Calculated properties

r²SCAN on r²SCAN+rVV10 geometries predicts that a surface Si atom (bonded to 3 O, and to Cl of the adsorbate; 0.9 Å below the adsorbate-free surface's top heavy atom) beside reacted TaCl5 (inserted into a surface Si-O bond) on amorphous SiO2 after drying, with 1.4 free OH/nm² and exposed, strained Si centers (coverage 0.69 × 10¹⁴ cm⁻²) (remark: one small patch, and a learned potential made the glass; the surface is metastable, as it has a lower form; other products may be lower) has a Bader charge on Si in the ground state of 3.15 e and a Bader charge on Si in the core-hole state, including the charge of the hole of 3.16 e.

DFT-r2SCAN gives aluminum on the silicon site (Al(Si)) in 4H-SiC (P63mc) (4H polytype, charge -1, on the Si site with 4 C at 1.89 to 1.90 Å, atom: Si with 4 C at 1.85 to 1.90 Å, 3.1 Å from the defect) a ground-state Bader charge of Si of 2.73 e and a shift in the QTAIM atomic charge of Si from its value in the defect-free crystal of 0.00 e.

r²SCAN on r²SCAN+rVV10 geometries predicts that a surface Si atom (bonded to 4 Ni and Si, and to O of the adsorbate; 0.1 Å above the adsorbate-free surface's top heavy atom) beside intact adsorbed SiMe3(OMe) on bare NiSi(010), in the setting Pnma, whose b is the shortest axis (coverage 0.89 per nm²) (remark: the thin slab distorts; the surface is metastable, as it has a lower form) has a Bader charge on Si in the ground state of 0.73 e and a Bader charge on Si in the core-hole state, including the charge of the hole of 0.04 e.

r²SCAN on r²SCAN+rVV10 geometries predicts that a surface Si atom (bonded to 3 Si, and to N of the adsorbate; 0.5 Å below the adsorbate-free surface's top heavy atom) beside intact adsorbed benzotriazole on unpassivated silicon (100) in the p(2×2) tilted-dimer structure (coverage 0.85 × 10¹⁴ cm⁻²) has a Bader charge on Si in the ground state of 0.24 e and a Bader charge on Si in the core-hole state, including the charge of the hole of -0.57 e.

DFT-r2SCAN predicts that fluorine on the oxygen site neighboring silicon on the hafnium site (F(O)–Si(Hf)) in monoclinic HfO2 (P21/c) (charge +1, on the O site with 3 Hf at 2.04 to 2.14 Å, atom: Si with 5 O at 1.71 to 1.84 Å, part of the defect) has a ground-state Bader charge of Si of 3.17 e.

r²SCAN on r²SCAN+rVV10 geometries predicts that a Si atom (in SiH3; bonded to 3 H, and to O of the surface) of the adsorbed product of the step O-H* + SiH3(NiPr2) → O-SiH3* + HNiPr2 on amorphous InGaZnO4 with 6.9 OH per nm² (coverage 0.86 per nm²) (remark: one small patch, and a learned potential made the glass; the surface is metastable, as it has a lower form; the product may have lower forms) has a Bader charge on Si in the ground state of 2.79 e, a Bader charge on Si in the core-hole state, including the charge of the hole of 2.19 e and a Bader electrons gained by the adsorbate upon core-hole creation (overestimates the charge transfer) of 0.30.

DFT-r2SCAN gives an interstitial silicon atom (Si(i)) in TaC (Fm-3m) a partial charge on silicon from Bader analysis of 2.58 e, a Si magnetic moment of 0.0 μB, a relaxation volume of 17.2 Å3, a closest Si-C contact of 1.85 angstrom and a closest Si-Ta contact of 2.35 angstrom.

DFT-r2SCAN gives Si on Al's site at the antiphase boundary on (110) in NiAl (Pm-3m) (R = 1/2[1-11], after in-plane sliding away from the ideal structure) a silicon Bader net charge at the nearest site to the fault plane of 0.01 e, a nearest-neighbour distance of Si at the site closest to the fault plane of 2.362 angstrom, a Bader charge on Si in the bulk-like region far from the fault of 0.17 e, a shortest bond length of Si in the bulk-like region away from the fault of 2.399 angstrom and a V_rel (far from the fault) of -2.0 Å3.

r²SCAN on r²SCAN+rVV10 geometries predicts that a Si atom (bonded to 4 O) of intact adsorbed Si(OEt)4 on bare Ru(0001) (coverage 0.99 per nm²) has a Bader charge on Si in the ground state of 3.19 e.

DFT-r2SCAN predicts that Si on Cu's site at the extrinsic stacking fault on (111) in Cu (Fm-3m) has a silicon Bader net charge at the nearest site to the fault plane of 0.10 e, a nearest-neighbour distance of Si at the site closest to the fault plane of 2.522 angstrom, a Bader charge on Si in the bulk-like region far from the fault of 0.10 e, a shortest bond length of Si in the bulk-like region away from the fault of 2.521 angstrom and a V_rel (far from the fault) of 0.7 Å3.

r²SCAN on r²SCAN+rVV10 geometries gives a surface Si atom (bonded to 3 N, and to O of the adsorbate; 1.4 Å below the adsorbate-free surface's top heavy atom) beside intact adsorbed RuO4 on amorphous Si3N4 surface with 4.3 NH2 and 4.3 NH groups per nm² (coverage 0.86 × 10¹⁴ cm⁻²) (remark: one small patch, and a learned potential made the glass; the surface is metastable, as it has a lower form; a bond of the surface opens) a Bader charge on Si in the ground state of 3.10 e and a Bader charge on Si in the core-hole state, including the charge of the hole of 3.11 e.

r²SCAN on r²SCAN+rVV10 geometries predicts that a surface Si atom (bonded to 3 O and N; 1.8 Å below the surface's top heavy atom) of amorphous Si2N2O with 1.7 NH2, 3.4 OH and 3.4 NH per nm² (remark: one small patch, and a learned potential made the glass; the surface is metastable, as it has a lower form) has a Bader charge on Si in the ground state of 3.18 e and a Bader charge on Si in the core-hole state, including the charge of the hole of 3.36 e.